DFT results

crystal & case & functional & remark & result \\
\hline
one Na atom on free-standing pristine monolayer h-BN & - & RPBE on r²SCAN+rVV10 geometries & not checked against measurements & trans-sheet penetration energy barrier measured from the as-landed position 9.01 eV \\
amorphous InGaZnO₄ cooled from the melt at 3 K/ps & Ga atom (bonded to 4 O at 1.85 to 1.87 Å), melt-quench model no. 8, without defects & LAK on r²SCAN geometries & such values missed their lab check; a learned potential made the glass & NQCC C_Q for Ga-71 9.7 MHz \\
amorphous SiO₂ with 4.1 OH/nm² & reaction O-H* + Ru(EtCp)2 → O-Ru(EtCp)* + EtCpH (Ru(EtCp)2 = bis(ethylcyclopentadienyl)ruthenium) at a full inhibitor layer of butyl(dimethylamino)dimethylsilane (bound by SiMe2(nBu)(NMe2) + H* → SiC6H15* + C2H7N; 2.1 per nm²), less one molecule per cell,, 1.45 nm² periodic slab, gas held at 10 Pa & transition-state theory on r²SCAN+rVV10 & not checked against measurements; an unconfirmed saddle; one patch of a glass that a learned potential made; the slab has a lower form; with estimated vibrations & E_a(from adsorbed state, 250 °C) in the Arrhenius rate law 2.03 eV; log10 of the prefactor of the reaction from the adsorbed state in s⁻¹ at 250 °C 12.0; common logarithm of the forward reaction rate coefficient (per second, from the adsorbed state) at 250 °C -7.7; log10 of the reverse rate constant in s⁻¹ at 250 °C 7.7; log10 γ (γ = reaction probability per collision) at 250 °C -19.9 \\
bare germanium (001) wafer surface, 2×1 reconstructed & reaction SiH3Cl(g) → SiH2Cl* + H* (dissociative adsorption) at the two atoms of one dimer (bare Ge and bare Ge), surface cell area 2.56 nm² & HSE06-D3(BJ)//r²SCAN+rVV10 & r2SCAN+rVV10 missed its lab check on barriers & energy barrier measured from the adsorbed state 0.47 eV; ΔE_TS with reactants at infinite separation as reference 0.01 eV; reverse activation barrier E_a(rev) 1.74 eV; overall reaction barrier, maximum energy rise from any state to a subsequent state 0.47 eV \\
gas-phase dissociation SiPh(OMe) → Si(OMe) + Ph & - & B2GP-PLYP-D3(BJ)//ωB97X-D3(BJ) & not checked against measurements & bond strength (BDE, 0 K) 3.72 eV \\
amorphous gallium zinc oxide with an atomic Ga:Zn ratio of 1:2 & Zn atom (with a share of the trapped electrons; neighbours O at 1.94, 1.98 and 2.00 Å; nearest metal Zn at 2.50 Å; 1.76 Å from the defect) at an O vacancy holding one H (charge -1; as H on metal; the missing O was bonded to 4 Zn; nearest metals Zn at 1.6 Å, Zn at 1.8 Å, Zn at 1.9 Å, Zn at 2.1 Å and Zn at 2.9 Å) & r2SCAN & a learned potential made the glass; it may ionize in a larger cell; metals trap two of the electrons, and in HSE06 such forms are almost never as stable as charge +1 & increase in s-electron count within the atomic sphere relative to the same atom without the defect 0.07 \\
substrate-free ZrO₂ film with a thickness of 6 cation layers, cut parallel to the (100) plane of the polar Pca21 crystal & polar axis along c, under +3% biaxial strain, clean surfaces & HSE06 on r²SCAN+rVV10 geometries & not checked against measurements; it may have no barrier to the lower form; only metastable; the k-mesh can miss a band edge & ionization energy of the surface with the higher vacuum level 8.05 eV; lower of the two faces' vacuum levels minus the valence band edge energy 7.90 eV; E_EA on the high-vacuum-level side of the film 3.04 eV; E_vac − E_CBM on the side where the vacuum level is lower 2.90 eV; calculated E_gap (counting any surface states) 5.00 eV \\
polar orthorhombic (Pca21) ZrO2 with Ba on 3.12% of the cation sites and compensating vacancies on 1.56% of the O sites & clamped to the polar phase's (111) plane at 0% biaxial strain, in its own lowest orientation, one quasi-random Zr31BaO63 cell & HSE06 on r²SCAN+rVV10 geometries & not checked against measurements & energy above the polar Pca2_1 film 0.0 meV per formula unit \\